According to r²SCAN+SOC, Ba2TeSe5 (No. 8) (remark: The undoped crystal's own electrons and holes change the coefficient by 10 μV/K or more up to 10¹⁸ per cm³ at 600 K and up to 10¹⁹ at 900 K, and the second set's often at heavier doping and lower temperature too. Those values, of which some even have their sign reversed, hang on the gap, and on giving electrons and holes the same relaxation time. r2SCAN usually makes a gap too narrow. HSE06 gives these bands a gap of 0.99 eV) has an intrinsic thermopower along the third most conductive direction at room temperature of -274 μV K⁻¹.
At the HSE06+SOC level, K2PtTe2 (Immm) shows a Seebeck tensor component Saa at 600 K without doping of -879 μV K⁻¹, a Seebeck tensor component Saa at 900 K without doping of -554 μV K⁻¹, a Seebeck coefficient Sb of the undoped material at 600 K of 104 μV K⁻¹, a Seebeck coefficient Sb of the undoped material at 900 K of -46 μV K⁻¹, an undoped c-axis Seebeck coefficient at 600 K of -49 μV K⁻¹ and an undoped c-axis Seebeck coefficient at 900 K of 309 μV K⁻¹.
At the r²SCAN+SOC level, Ga2Ca2Se2S3 (No. 164) shows a Seebeck tensor component Saa at 600 K without doping of -849 μV K⁻¹ and an undoped c-axis Seebeck coefficient at 600 K of -1096 μV K⁻¹.
At the r²SCAN+SOC level, AuSb2S2 (No. 11) (remark: The undoped crystal's own electrons and holes change the coefficient by 10 μV/K or more up to 10²¹ per cm³ at 300 K, up to 10²¹ at 600 K and up to 10²¹ at 900 K, and the second set's often at heavier doping and lower temperature too. Those values hang on the overlap, and on giving electrons and holes the same relaxation time. r2SCAN can close a real gap. HSE06 gives these bands no gap) shows an intrinsic thermopower along the third most conductive direction at room temperature of -13 μV K⁻¹, an intrinsic thermopower along the third most conductive direction at 600 K of -16 μV K⁻¹ and an intrinsic thermopower along the third most conductive direction at 900 K of -29 μV K⁻¹.
According to r²SCAN+SOC, ZrSiTe (zirconium silicon telluride) (No. 129) (remark: The undoped crystal's own electrons and holes change the coefficient by 10 μV/K or more up to 10²¹ per cm³ at 300 K, up to 10²¹ at 600 K and up to 10²¹ at 900 K, and the second set's often at heavier doping and lower temperature too. Those values, of which some even have their sign reversed, hang on the overlap, and on giving electrons and holes the same relaxation time. r2SCAN can close a real gap. HSE06 gives these bands no gap) has a Seebeck tensor component Saa at room temperature without doping of -3 μV K⁻¹ and a Seebeck tensor component Saa at 900 K without doping of -6 μV K⁻¹.
At the HSE06+SOC level, SnGeTe2 (Pnma) shows an intrinsic thermopower at 600 K of -136 μV K⁻¹ and an intrinsic thermopower at 900 K of -133 μV K⁻¹.
According to HSE06+SOC, Bi2Ba5OTe (No. 123) has an intrinsic thermopower at room temperature of 168 μV K⁻¹, an intrinsic thermopower at 600 K of 99 μV K⁻¹ and an intrinsic thermopower at 900 K of 66 μV K⁻¹.
According to r²SCAN+SOC, Mg2Sr2As3 (No. 12) (remark: The undoped crystal's own electrons and holes change the coefficient by 10 μV/K or more up to 10¹⁸ per cm³ at 600 K and up to 10¹⁹ at 900 K, and the second set's often at heavier doping and lower temperature too. Those values hang on the gap, and on giving electrons and holes the same relaxation time. r2SCAN usually makes a gap too narrow. HSE06 gives these bands a gap of 1.00 eV) has an intrinsic thermopower along the third most conductive direction at room temperature of 329 μV K⁻¹.
According to HSE06+SOC, HfFeIrAl (F-43m) has an intrinsic thermopower at 900 K of 242 μV K⁻¹.
At the r²SCAN+SOC level, Al4InSb5 (No. 44) shows an intrinsic thermopower at 600 K of -139 μV K⁻¹.
According to r²SCAN+SOC, anorpiment (arsenic trisulfide) has a S (undoped, highest-σ direction, 900 K) of -53 μV K⁻¹, an undoped Seebeck coefficient along the second-best conducting direction at 900 K of 136 μV K⁻¹ and an intrinsic thermopower along the third most conductive direction at 900 K of -194 μV K⁻¹.
At the HSE06+SOC level, Ba2LiSi3 (No. 70) shows an intrinsic thermopower at 600 K of -106 μV K⁻¹ and an intrinsic thermopower at 900 K of -55 μV K⁻¹.